Calculated properties

| crystal | symmetry | functional | calculated minimum direct energy gap [eV] |
|---|---|---|---|
| Sn8TeO7 | Cm, no. 8 | HSE06 | 1.857 |
| HfSn2Br8 | C2/m, no. 12 | sX-LDA | 2.750 |